r2SCAN gives a Zn atom (bonded to 5 O; 3.18 Å from the defect) at interstitial H (charge -1; as H on metal; nearest metals In at 1.8 Å, Zn at 2.0 Å, In at 2.8 Å, Ga at 2.9 Å and Zn at 3.2 Å) in a-In–Ga–Zn–O with cation ratio In:Ga:Zn = 1:3:2 (remark: such values missed their lab check; a learned potential made the glass; usually not the lowest form at this charge) a nuclear quadrupole coupling constant C_Q of ⁶⁷Zn of -22.2 MHz and a quadrupolar asymmetry of 0.89.
CCSD(T)//ωB97X-D3(BJ) predicts that the gas-phase DEA reaction ScF3 + e⁻ → ScF2⁻ + F (remark: not checked against measurements) has a 0 K thermochemical threshold energy of 5.58 eV.
r2SCAN gives N substituting for O in amorphous SiO2 sandwiched between Pt(111) electrodes (d = 1.3 Å from the electrode's outermost plane, interface 1, 2 Pt + 1 Si coordination, 9.9×10¹³ cm^-2) (remark: one site in one model; only its sign was checked against measurements) a Δφbn (positive if EWF rises) of -0.14 eV.
ωB97M-V/C-PCM//B3LYP-D4 gives the hydrolysis of the Ge-H bond of Ge(SiH3)F2-H (SiGe cluster model) in water (microsolvated by 3 additional waters, in pure water, associative channel) (remark: this method missed its lab check; ωB97M-V's barriers for Ge and SiGe are far above those from measured etch rates) an activation free energy at 25 °C (largest rise from the reactants or any earlier minimum) of 118.7 kJ mol⁻¹ and a log₁₀(k_TST/s⁻¹) per bond (pure H₂O, 25 °C) of -8.0.
transition-state theory on r²SCAN+rVV10 predicts that the reaction Mo(NtBu)2(NMe2)2 → Mo(NtBu)2(NMe2)* + NMe2* (Mo(NtBu)2(NMe2)2 = bis(tert-butylimido)bis(dimethylamido)molybdenum) on non-crystalline TiO2 with 4.1 surface OH groups per square nanometer (lateral cell area 1.46 nm², under 10 Pa of gas) (remark: this method missed its lab check on sticking probabilities; a higher saddle may lie on the way; a lower path may exist; one patch of a glass that a learned potential made; the saddle covers only part of the step; the saddle may be that of another motion; with estimated vibrations) has a log10 of the attempt frequency for reaction from the adsorbed state in s⁻¹ at 250 °C of 14.9 and a base-10 logarithm of the unimolecular rate constant from the adsorbed state in s⁻¹ at 250 °C of 11.6.
r²SCAN ΔSCF on r²SCAN+rVV10 geometries gives a C atom (in C6H10; bonded to 2 H and 2 C; one of 2 alike) of reacted 3-hexyne (turned into C6H10Cl (with Cl from the slab, on Si)) on chlorine-passivated Si(100)-2×1 surface with a single Cl on every dimer atom (θ = 0.85 nm⁻²) (remark: not checked against measurements; other products may be lower) a core-level C 1s binding-energy shift (relative to C bonded to 2 H and 2 C in gaseous hexyne) of -1.23 eV, an initial-state part of the C 1s shift (relative to C bonded to 2 H and 2 C in gaseous hexyne) of 0.63 eV and a final-state (screening) part of the C 1s shift (relative to C bonded to 2 H and 2 C in gaseous hexyne) of -1.86 eV.
transition-state theory on optB88-vdW//r²SCAN+rVV10 predicts that the reaction O-H* + Ru(dmbd)(CO)3 → O-Ru(CO)3(dmbd·H)* (Ru(dmbd)(CO)3 = tricarbonyl(2,3-dimethylbutadiene)ruthenium) on amorphous MoO3 with 4.1 OH per nm² (a model of molybdenum's native oxide) (1.46 nm² cell, gas at 10 Pa) (remark: r2SCAN+rVV10 missed its lab check on sticking probabilities; a lower path may exist; a structure isn't fully relaxed; one patch of a glass that a learned potential made; the path was followed in a higher electronic state) has a log10 kr (reverse reaction, kr in s⁻¹) at 250 °C of 5.5.
ωB97M-V//r²SCAN+rVV10 predicts that a neutral Ge atom on Si's site in hydrogen-covered silicon (001) 2×1 surface (surface supercell of 2.36 nm²) (remark: r2SCAN+rVV10 missed its lab check) has an E(layer 6) − E(layer 9) of 0.00 eV.
r²SCAN+rVV10 predicts that AlCl3 adsorbed on a full inhibitor layer of aniline (bound by aniline → C6H6N* + ½ H2; 2.0 per nm²) on bare tungsten(110) (supercell area of 1.48 nm²) (remark: not checked against measurements) has a molecular adsorption energy (negative if bound) of -2.78 eV.
r2SCAN gives interstitial O at the asymmetric 52.2° grain boundary (3 -4 0)/(2 -11 10) (Σ75) in bcc Mo (site ranked 73 of 142 from the most stable by a learned potential, 0.67 solute atoms per nm²) a closest O-Mo approach of 1.99 Å, a Q_Bader of solute O of -1.25 e and a Voronoi volume of the O solute of 10.8 Å^3.
HSE06-D3//r²SCAN+rVV10 predicts that AlMe3 adsorbed on the bare (111) surface of Cu2O (molecular adsorption, coverage 0.81 nm⁻²) (remark: not checked against measurements; at best metastable, as a reacted form is lower in r2SCAN+rVV10) has an Ead with ½ E(Al2Me6) as the gas-phase reference of -2.16 eV.
B2GP-PLYP-D3(BJ)//ωB97X-D3(BJ) predicts that gaseous GaH(OMe)2 (name: hydridodimethoxogallium) (remark: not checked against measurements) has an IE_v of 10.19 eV, an adiabatic IP (cation undergoes rearrangement) of 8.82 eV, an adiabatic electron affinity of 0.30 eV and a vertical detachment energy of the anion of 1.47 eV.
rev-vdW-DF2//r²SCAN+rVV10 gives MeCHO adsorbed on α-cristobalite SiO2(101) with 4.9 single silanols per nm² (coverage 0.61 per nm², reacted: C2H5O2 (with OH from the surface, on Si)) (remark: the same calculation in r2SCAN+rVV10 missed its lab check; other products may be lower) a reactive adsorption energy relative to the gas-phase molecule (negative = exothermic) of -0.81 eV.
PBEsol + Boltzmann transport with a constant mean free path gives barium aluminum germanide (Ba3Al2Ge2) (space group Immm, #71) (crystal structure from r²SCAN, cell edges a, b, c in order of increasing length) (remark: not checked against measurements) a transverse ordinary magnetoresistance Δρ/ρ0 (three-axis mean, B × mean free path = 100 T·nm) of 1.4 %, a transverse ordinary magnetoresistance Δρ/ρ0 (three-axis mean, B × mean free path = 1000 T·nm) of 48 %, a three-axis-averaged longitudinal orbital magnetoresistance at Bλ = 100 T·nm of 0.47 % and a three-axis-averaged longitudinal orbital magnetoresistance at Bλ = 1000 T·nm of 6.0 %.
rev-vdW-DF2 predicts that an antiparallel bilayer of CdBr2 on InSe in AbbA AcB stacking (sites lettered from the bottom, anions in capitals, strained to a common lattice) (remark: not checked against measurements; sensitive to the choice of valence shells) has an E − E(AbbA BaC) of 69.92 meV per unit cell and a vertical separation between the closest atomic planes of neighboring layers of 3.811 Å.
rev-vdW-DF2 gives rhombohedral B4C (space group R-3m) an average volume per atom of 7.4 Å3/atom.
BEEF-vdW on rescaled rev-vdW-DF2 geometries predicts that Pt in place of one Si atom in the top plane of the Co/Si-terminated CoSi(100) surface (remark: the same calculation in rev-vdW-DF2 missed its lab check on pure metals) has a segregation energy relative to the equivalent site 4.4 Å below the surface (negative if this site is favored) of -0.96 eV.
r2SCAN gives the noncentrosymmetric orthorhombic Pca2₁ polymorph of HfO2 ((011) film, +1% biaxial strain, single domain, axis 1 = long axis, axis 3 ∥ P (fluorite reference)) (remark: not checked against measurements) an elastic modulus C11 of 335 GPa, an elastic modulus C22 of 401 GPa, an elastic modulus C33 of 398 GPa, an elastic modulus C23 of 124 GPa, an elastic modulus C13 of 89 GPa and an elastic modulus C12 of 124 GPa.
PBEsol ΔSCF on r²SCAN+rVV10 geometries predicts that a Cl atom (bonded to Al, and to Ga of the surface) of intact adsorbed AlCl3 on amorphous InGaZnO4 with 6.9 OH per nm² (coverage 0.86 per nm²) (remark: its lab check passed, but had no case like this; one small patch, and a learned potential made the glass; the surface is metastable, as it has a lower form; a bond of the surface opens) has an EB(Cl 2p3/2) (adsorbate-free surface E_vac = 0, calibrated to one experimental line) of 203.98 eV.
r2SCAN gives oxygen vacancy with 2 incorporated hydrogen atoms near the interface of amorphous HfO2 on amorphous InGa3Zn2O8 (0.2 Å from interface 1 on the amorphous HfO2 side) (remark: one site in one model; includes a wider rearrangement of the stack; a lower structure may be missing; not checked against measurements) an energy required to remove 2 H as free atoms, with the charge staying at +2 of 4.37 eV.
rev-vdW-DF2 predicts that the band of the P-H stretch of PH bonded to Ga, In and P (one mode per cell) at the reacting site before the step PH3(g) + H* → PH2* + H2(g) (at a surface P atom; with one H on each dimer) on H-covered In0.5Ga0.5P(001)-2×2 (1.3 nm² cell) (remark: not checked against measurements) has an infrared intensity I⊥ (per cell, field perpendicular to the surface plane) of 2.0 km/mol.
r²SCAN + Boltzmann transport with a constant mean free path predicts that La7Ni16 intermetallic (space group I-42m, #121) (r2SCAN-optimized geometry) (remark: this method missed its lab check) has an ordinary RH at 295 K (H ∥ a, low-field limit, negative if electron-like) of 3.93 ×10⁻¹⁰ m³/C, a low-field ordinary Hall coeff. (295 K, B ∥ c, n-type negative) of 2.26 ×10⁻¹⁰ m³/C and an ordinary RH at 295 K (low-field limit, directional average, negative if electron-like) of 3.37 ×10⁻¹⁰ m³/C.
transition-state theory on r²SCAN+rVV10 gives Mo(C6H6)2 adsorbed on a-Si3N4 with an areal density of 4.3 per nm² for NH2 and 4.3 per nm² for NH (lateral cell area 1.16 nm², under 10 Pa of gas) (remark: not checked against measurements; a structure isn't fully relaxed; one patch of a glass that a learned potential made; the slab has a lower form) a lg θeq for molecular adsorption at 250 °C, with no reactions considered of -5.7.
collision theory for hard spheres 5 Å across gives the gas-phase reaction between SiH2I2 and SiH2 yielding the insertion product SiH3SiHI2 (remark: not checked against measurements; no saddle was found, and the real rate may be far lower; may be far slower at low pressure) an upper-bound log₁₀[k∞(100 °C)/(cm³ molec⁻¹ s⁻¹)] of -9.4, an upper-bound log₁₀[k∞(200 °C)/(cm³ molec⁻¹ s⁻¹)] of -9.3, an upper-bound log₁₀[k∞(300 °C)/(cm³ molec⁻¹ s⁻¹)] of -9.3 and an upper-bound log₁₀[k∞(400 °C)/(cm³ molec⁻¹ s⁻¹)] of -9.2.